Simulation summary

formula, symmetry, method, result
B4 C1 N3 Rb1, "Pccn, no. 56", r²SCAN, calculated band gap 1.33 eV
C9 Cs1 Ga1 Te2, "Fmmm, no. 69", r2SCAN+rVV10, energy above competing phases 44 meV/atom; states at Fermi level 0.02 per eV per atom
Ni11Ge3Se2, I4/mmm, r2SCAN+rVV10, calculated band gap 0.00 eV
C2 Gd1 K1 O6, "C2/c, no. 15", "PBEsol, at the ground state's structure", estimated depth of Ce³⁺'s 5d level below the conduction band 0.70 eV